Calculated properties

Within r²SCAN+rVV10, zinc-blende MnTe is found to have a B/G of 3.66, a longitudinal wave velocity of 3.42 km s⁻¹, a transverse sound velocity of 1.53 km s⁻¹, an average acoustic velocity of 1.73 km s⁻¹, a θD of 164 K and a minimum phonon thermal conductivity of 0.37 W/(m K). Measurements on MnTe (P63/mmc) find a Debye temperature of 166 K (calorimetric, from heat capacity at 80 to 100 K). Measurements on MnTe (hexagonal, P63/mmc) find a longitudinal speed of sound of 3.42 km/s (82 K, in 40 kOe magnetic field) and a transverse speed of sound of 1.73 km/s (321 K, in 40 kOe magnetic field).
HfNbMoZn in P4mm was studied in DFT (r2SCAN), where its rigidity modulus equals 48.6 GPa, its Young's modulus E equals 132 GPa, its Poisson coefficient equals 0.36, its crystallographic density Dx equals 10.4 g/cc, its incompressibility K equals 154 GPa and its universal anisotropy equals 0.18.